HSE06 hybrid DFT gives Nb on Hf's site next to Y on Hf's site in monoclinic HfO2 [P21/c] (charge +1, spin 1/2, about C1 symmetry, nucleus: Hf with 7 O at 2.06 to 2.18 Å, 2.16 Å from the atom with the most spin) (remark: the isotropic part lacks core polarization) an isotropic ¹⁷⁷Hf hyperfine coupling a of -17.3 MHz and an axial ¹⁷⁷Hf hyperfine coupling b (A∥ = a + 2b) of -0.70 MHz.